Simulation summary

Ag2SrO2 (C2/c)
functional: OFR2
remark: doubtful
electron effective mass: 0.94 m_e

WVGeSi3 (Amm2)
functional: PBEsol
remark: without LO-TO splitting
maximum zone-center phonon frequency (no LO-TO splitting): 416 1/cm

InAl₃P₃Sb (P3m1), lattice parameters set to InAl₃P₃As values
functional: rVV10
minimum optical phonon frequency ω_min at the Γ point (imaginary modes negative): 40.89 1/cm

InAl₃As₄ (P3m1)
functional: rev-vdW-DF2
calculated minimum direct band gap: 0.705 eV

Rb₂TiCl₄Br₂ (I4/mmm)
functional: PBEsol
bulk modulus B: 13 GPa

Hf₃W₃Ge₂Si (P-62m)
functional: LDA
remark: doubtful: it includes the strain energy of another functional's geometry
E_f: -0.5 eV atom⁻¹

InGa₂P₂As (I-4m2), +2.4% isotropic strain within the (001) plane
functional: LDA
calculated minimum direct band gap: 0.321 eV

Sc2S3 (R-3c)
functional: PBEsol
remark: without LO-TO splitting
maximum zone-center phonon frequency (no LO-TO splitting): 344 1/cm

NaLiBe₂As₂ (P-3m1)
functional: MACE-MPA-0 (machine-learned potential)
minimum optical phonon frequency ω_min at the Γ point (imaginary modes negative): 85.77 1/cm

antiperovskite Ca₃SnO (Pm-3m), +0.75% isotropic strain within the (110) plane
functional: HSE06
remark: without LO-TO splitting
maximum zone-center phonon frequency (no LO-TO splitting): 288 1/cm

Pb₃Sc₄O₉ (R-3)
functional: r²SCAN+rVV10
V/N: 14 Å³ per atom

MoRu₂Si (P4/mmm)
functional: rev-vdW-DF2
density of states N(E) averaged over approximately E_F ± 0.2 eV: 0.599 states/eV per atom
average band velocity magnitude at E_F: 5.168 10⁵ m/s

K₂InBr₅ (C2)
functional: CAM-B3LYP+SOC
minimum optical phonon frequency ω_min at the Γ point (imaginary modes negative): 30.69 1/cm

RhNbO₄ (I4₁md)
functional: r²SCAN+rVV10
E_f: -2.1 eV atom⁻¹

Ru₇Pd (Im-3m)
functional: LAK
V/N: 15 Å³ per atom

Zn₅CdTe₅Se (Cm)
functional: BLYP
electron effective mass: 0.08 m_e

CsRbNa₄Cu₂S₄ (Cmmm)
functional: BEEF-vdW
V/N: 29 Å³ per atom

ZrTiVS₆ (P3m1)
functional: MGGAC
magnetic moment: 0.1 μB per atom

Cs2ZnCl4 (I4/mmm)
functional: PBEsol
V/N: 30 Å³ per atom

C₂N₂ (Pbca), under 2 GPa pressure
functional: HSE06+D3
V/N: 14 Å³ per atom

Sc₃FeO (Pm-3m)
functional: BEEF-vdW
magnetic moment: 0.2 μB per atom

Ti₂Pt₂GeSi (R3m)
functional: r2SCAN
cell length a: 4.177 Å
lattice parameter c: 20.49 Å
ρ_calc: 9.439 g/cm^3
⟨d_NN⟩: 2.537 Å

CsBC (P-6m2)
functional: r2SCAN
density of states N(E) averaged over approximately E_F ± 0.2 eV: 0.064 states/eV per atom
G_VRH: 76.42 GPa
E_Hill: 185.6 GPa
C11: 319.2 GPa
C12: 101.9 GPa
C13: -3.72 GPa

ZnNbF6 (P312), +0.8% biaxial strain in the (0001) plane
functional: PET-OMAD-S (machine-learned potential)
strain energy per atom: 0.282 meV per atom
average in-plane stress (σ_xx + σ_yy)/2 (tensile > 0): 0.442 GPa